{"formula": "monoclinic hafnium dioxide", "case": "S(O)–Li(i) complex", "xc": "DFT-HSE06", "remark": "some electrons of S_O–Li_i(0) may be the host's own; a level of S_O–Li_i may be missing", "complex binding energy for S(O)^× + Li(i)^× -> (S(O)–Li(i))^× (positive = bound) [eV]": 0.28}